[HSE06] β-carborundum, point defect Mg_C, q = +1, S = 1/2, Mg displaced into an interstitial-vacancy-like configuration (remark: rough, as its electronic state depends on the k-points): interatomic distance between Mg and the 4th nearest of the silicon atoms neighboring it or its starting position = 2.98 angstrom, Mg–Si stretching force constant for the 4th nearest Si among the neighbors of Mg and of its initial site = 0.7 eV/Å²